Formula & Case & Method & Remark & Result \\
\hline
shorted ferroelectric capacitor with P4mm PbTiO3(001) meeting the terminal Ru plane of RuAl(001) at both interfaces & abrupt interfaces, CsCl-type RuAl strained to match a single-domain, PbO-terminated film of 17 cation planes, numbered from the film face carrying negative bound charge & r2SCAN+rVV10 & not checked against measurements; the electrode is strained by up to 8.0% & LDOS at EF (cation plane 7) 1.3e-06 per eV per cation; LDOS at EF (cation plane 8) 1.1e-06 per eV per cation; LDOS at EF (cation plane 9) 1.6e-07 per eV per cation; LDOS at EF (cation plane 10) 2e-06 per eV per cation; LDOS at EF (cation plane 11) 3.9e-06 per eV per cation; LDOS at EF (cation plane 12) 4.2e-05 per eV per cation \\
low-density amorphous InGaZnO4 (4.75 g/cm³) & O atom (bonded to 2 In, 1 Ga and 1 Zn at 1.88 to 2.45 Å), undefected host, quenched structure no. 6 & LAK on r2SCAN geometries & such values missed their lab check; a learned potential made the glass & ¹⁷O quadrupolar coupling constant C_Q -4.17 MHz \\
OH⁻ + MnO(OH) fragmentation channel of gas-phase MnO(OH)2⁻ & - & ωB97M-V//ωB97X-D3(BJ) & not checked against measurements; spin-contaminated & fragmentation energy at 0 K 3.78 eV \\
hydroxylated monoclinic ZrO2(-111), with 4.5 bridging OH per nm² & HfCl4 adsorbed on a full inhibitor layer of ethanol (bound by EtOH + OH* → C2H5O* + H2O; 4.5 per nm²), less one molecule per cell,, 1.33 nm² cell & r2SCAN+rVV10 & not checked against measurements; includes a rearrangement of the surface & energy of molecular adsorption, with negative values meaning bound -2.96 eV \\
NiO + I⁻ channel of DEA to gaseous NiOI & - & ωB97M-V//ωB97X-D3(BJ) & not checked against measurements & thermodynamic threshold (T = 0 K) -0.66 eV \\
gas-phase reaction TaCl4(NHEt) → TaCl4(NH2) + C2H4 & - & r2SCAN-D4//PBE0-D3(BJ) & not checked against measurements & ΔH_298K for the reaction 77.4 kJ/mol \\
monoclinic hafnium oxide & O-site Se (SeO), at the O site with 4 Hf neighbors (average distance 2.20 Å), spin moment 1 μB in the +5 charge state and 0 μB in the +4 charge state & DD-r2SCAN & it has rearranged away from the named sites; one charge is never the lowest (negative U); an unsure charge correction; such values missed their lab check & reorganization energy in charge state +5, from the optimized geometry of charge state +4 0.86 eV; Huang–Rhys factor in charge state +5, starting from the geometry of charge state +4 25; effective phonon frequency ħΩ for charge state +5 in the +5/+4 configuration coordinate diagram 27 meV; reorganization energy in charge state +4, from the optimized geometry of charge state +5 0.99 eV; Huang–Rhys factor in charge state +4, starting from the geometry of charge state +5 28; effective phonon frequency ħΩ for charge state +4 in the +5/+4 configuration coordinate diagram 29 meV \\
gaseous ReCl3⁺ & quartet, cation of: rhenium trichloride & PBE0-D3(BJ)//ωB97X-D3(BJ) & the doublet is spin-contaminated, so the true gap may differ much & electronic energy of the doublet relative to the quartet 0.57 eV \\
gas-phase dissociative ionization e⁻ + Ge(OMe)2 → Ge(OMe)⁺ + OCH3 + 2 e⁻ & - & CCSD(T)//ωB97X-D3(BJ) & not checked against measurements & thermodynamic threshold (T = 0 K) 10.50 eV \\
lone Mo ad-atom on Al(111) & - & GGA-PBEsol & the same calculation in r2SCAN+rVV10 missed its lab check on metal adatoms; functionals disagree on its spin & energy of adsorption from the free atom (negative for stable adsorption) -3.653 eV \\
SiMe4 adsorbed on amorphous SiO2 with 4.1 OH per nm² & adsorbed as the whole molecule, 0.69 per square nanometre & rev-vdW-DF2//r2SCAN+rVV10 & the same calculation in r2SCAN+rVV10 missed its lab check; one small patch, and a learned potential made the glass; the surface is metastable, as it has a lower form & adsorption energy, negative when adsorption is favourable -0.57 eV \\
wurtzite Al0.67Sc0.33N with Y on 16.7% of the cation sites & (0001) film at 0% biaxial strain, one quasi-random Al24Sc16Y8N48 cell & HSE06 on r2SCAN+rVV10 geometries & this method missed its lab check & calculated energy band gap (counting any defect levels) 3.97 eV \\
dissociative (e,2e) reaction of gas-phase TiCl3(NC4H8) leading to neutral TiCl2(NC4H8) and the Cl⁺ ion & ligand: pyrrolidino & ωB97M-V//ωB97X-D3(BJ) & not checked against measurements & thermodynamic threshold (T = 0 K) 16.97 eV \\
anatase cell of 16 TiO2 units in which indium replaces 2 of the titanium atoms and 1 oxygen atom is missing & configuration: lowest-energy found, stress: none, space group: Pm & DD-PBE0 on r2SCAN+rVV10 geometries & not checked against measurements & calculated energy band gap 3.75 eV \\
clean (111) surface of rhodium & C atom (in C4MoO4; bonded to O and Mo; one of 2 alike) of reacted Mo(CO)6 (split into C4MoO4 (on Rh) and 2 × CO (on Rh)), 1.01 nm⁻² coverage & r2SCAN+rVV10 & other products may be lower & internuclear distance of the carbon-oxygen bond 1.14 Å; internuclear distance of the carbon-molybdenum bond 2.00 Å; height relative to the topmost heavy atom of the surface before adsorption 3.4 Å \\
F2 on bare NiSi(010), Miller indices referred to the Pnma cell with b as the short axis & coverage 0.89 per nm², reacted: split into 2 × F (on Si), 1 F-F bond opened & RPBE & not checked against measurements; the thin slab distorts; the surface is metastable, as it has a lower form & E_ads for reactive adsorption from the gas phase (negative if exothermic) -8.41 eV \\